Simulation summary

Formula	Symmetry	System	Theory	Remark	Result
rhombohedral ordered Sn₀.₁₂₅Si₀.₈₇₅	#146	-	DFT-LDA	-	average volume per atom 18.9 Å^3/atom
orthorhombic Sr₂ZrRuO₆	#25	-	DFT (PBEsol)	doubtful: the run may have ended in a false, metastable or unconverged electronic or spin state	magnetic moment 0.00 Bohr magnetons per atom
cubic RbCdF₃	#221	-	RPBE	-	average volume per atom 19.1 Å^3/atom
monoclinic HfTaSe₄	#10	biaxially strained by +2.4% in the (100) plane	PBE+D3(BJ)	-	average DOS within approximately ±0.2 eV of the Fermi level 0.379 states/eV per atom; E_strained − E_unstrained 11.99 meV per atom; average in-plane stress (σxx + σyy)/2 (tensile > 0) 3.399 GPa